Calculated properties

Within rev-vdW-DF2, an adatom of Sc on free-standing monolayer 2H-MoSe2 (remark: the same atoms are lower as another defect; not checked against measurements) is found to have a q = 0 formation energy w.r.t. hcp Sc of 2.19 eV.